Co4Ge3As (Pmn21), (011) surface / r²SCAN / surface energy σ: 1.66 J/m2
PbHg₁₀TcTe₄S₈ (No. 1) / r2SCAN+rVV10 / site magnetic moment (max.): 2.95 Bohr magnetons / saturation magnetic polarisation Js: 0.00 T / energy of the lowest non-ferromagnetic order relative to the ferromagnetic state: -41 meV per magnetic atom
kesterite Ag₂ZnSnTe₄, neutral vacancy on the Te sublattice, μ_Te at the Te-rich limit / HSE06+D3 / formation enthalpy: 1.89 eV
TiSiS (No. 129) / GGA-PBEsol / E_f: -1.10 eV per atom
platinum boride Pt₁₃B₂ (No. 2) / r²SCAN / magnetic moment: 0.00 μB per atom
Ag₅Sb₄O₁₂ (No. 160) / r²SCAN / magnetic moment: 0.00 μB per atom
K2MgTiS4 (Fddd) / HSE / calculated minimum direct energy gap: 3.25 eV
sodium magnesium chloride Na₂MgCl₄ (No. 227), (100) surface plane / r2SCAN+rVV10 / surface energy σ: 0.40 J/m2